{"compound": "diamond cubic Si", "space_group": "Fd3̄m, #227", "system": "F interstitial paired with the O interstitial, charge 0, spin 1/2, about Cs symmetry, nucleus: Si with 4 Si at 2.33 to 2.36 Å, 5.45 Å from the atom with the most spin", "method": "PBEsol on HSE06 geometries", "remark": "this charge is never the stable one; the isotropic part lacks core polarization", "isotropic ²⁹Si hyperfine parameter A_iso [MHz]": -22.4, "anisotropic ²⁹Si hyperfine constant b (A∥ = a + 2b) [MHz]": -0.48}